{"compound": "the gas-phase dissociation CHF2OCH3 → CHF2 + OCH3", "system": "parent molecule: difluoromethyl methyl ether", "method": "ωB97M-V//ωB97X-D3(BJ)", "remark": "not checked against measurements", "bond dissociation energy at 0 K [eV]": 4.28}
{"compound": "the gas-phase dissociation InMe2(nBu) → InMe(nBu) + CH3", "method": "B2GP-PLYP-D3(BJ)//ωB97X-D3(BJ)", "remark": "not checked against measurements", "bond dissociation energy at 0 K [eV]": 2.65}
{"compound": "gas-phase dissociation AlMe(iBu) → AlMe + iBu", "method": "ωB97M-V//ωB97X-D3(BJ)", "remark": "not checked against measurements", "bond dissociation energy at 0 K [eV]": 1.59}
{"compound": "gas-phase dissociation TaCl4(NMe2) → TaCl3(NMe2) + Cl", "method": "B2GP-PLYP-D3(BJ)//ωB97X-D3(BJ)", "remark": "not checked against measurements", "bond dissociation energy at 0 K [eV]": 3.90}
{"compound": "gas-phase dissociation SiMe2(vinyl) → SiMe2 + C2H3", "method": "ωB97M-V//ωB97X-D3(BJ)", "remark": "not checked against measurements", "bond dissociation energy at 0 K [eV]": 2.99}
{"compound": "gas-phase dissociation GaCl2(Me-amd) → GaCl(Me-amd) + Cl", "system": "Me-amd: N,N'-dimethylacetamidinato", "method": "ωB97M-V//ωB97X-D3(BJ)", "remark": "not checked against measurements", "bond dissociation energy at 0 K [eV]": 4.52}
{"compound": "reaction SiH3(SH)(g) → SiH2(SH)(g) + H(g)", "method": "ωB97M-V//ωB97X-D3(BJ)", "remark": "not checked against measurements", "bond dissociation energy at 0 K [eV]": 3.83}
{"compound": "reaction MoCl5(g) → MoCl4(g) + Cl(g)", "method": "PBE0-D3(BJ)//ωB97X-D3(BJ)", "remark": "not checked against measurements", "bond dissociation energy at 0 K [eV]": 1.85}
{"compound": "dissociation of gaseous AsH2(NCO) into AsH2 and NCO", "method": "CCSD(T)//ωB97X-D3(BJ)", "remark": "not checked against measurements", "bond dissociation energy at 0 K [eV]": 3.17}
{"compound": "reaction CH2I(g) → CHI(g) + H(g)", "method": "ωB97M-V//ωB97X-D3(BJ)", "remark": "not checked against measurements; a ground state's spin is unsure", "bond dissociation energy at 0 K [eV]": 4.42}
{"compound": "gas-phase dissociation Rh(EtCp)(CO) → Rh(EtCp) + CO", "method": "r²SCAN-D4//ωB97X-D3(BJ)", "remark": "not checked against measurements; a ground state's spin is unsure", "bond dissociation energy at 0 K [eV]": 2.43}
{"compound": "dissociation of gaseous Mn(CO)2 into Mn(CO) and CO", "method": "r²SCAN-D4//ωB97X-D3(BJ)", "remark": "not checked against measurements; a ligand is only loosely held, with no true bond", "bond dissociation energy at 0 K [eV]": 2.10}
{"compound": "reaction BH(NH2)(g) → B(NH2)(g) + H(g)", "method": "r²SCAN-D4//ωB97X-D3(BJ)", "remark": "not checked against measurements", "bond dissociation energy at 0 K [eV]": 3.28}
{"compound": "gas-phase dissociation InMe(NMe3) → In(NMe3) + CH3", "method": "CCSD(T)//ωB97X-D3(BJ)", "remark": "not checked against measurements", "bond dissociation energy at 0 K [eV]": 2.31}
{"compound": "gas-phase dissociation Ti(NMe2)2(OH)2 → Ti(NMe2)(OH)2 + NMe2", "method": "ωB97M-V//ωB97X-D3(BJ)", "remark": "not checked against measurements", "bond dissociation energy at 0 K [eV]": 2.92}
{"compound": "gas-phase dissociation S(OH)(OiPr) → S(OH) + OiPr", "method": "PBE0-D3(BJ)//ωB97X-D3(BJ)", "remark": "not checked against measurements", "bond dissociation energy at 0 K [eV]": 2.68}